| crystal | system | functional | remark | initial-state Ga 1s core-level binding energy shift relative to the Ga average in the defect-free film [eV] | initial-state ΔBE(Ga 1s) vs. the same atom without the defect [eV] |
|---|---|---|---|---|---|
| reduced-density amorphous InGaZnO4 (ρ = 5.53 g cm⁻³) | Ga atom (with a share of the trapped electrons; neighbours O at 1.89, 1.90 and 1.93 Å; nearest metal Zn at 2.42 Å; 3.73 Å from the defect) at interstitial H (charge -1; as a hydroxyl; nearest metals Zn at 2.4 Å, Zn at 2.6 Å, In at 2.8 Å, Zn at 3.2 Å and In at 3.3 Å) | DFT-r2SCAN | not checked against measurements; a learned potential made the glass; metals trap two of the electrons, and in HSE06 such forms are almost never as stable as charge +1; without the cell's charged background, about 0.2 eV higher per unit of positive charge; with the core hole its sign may differ | -0.16 | -0.01 |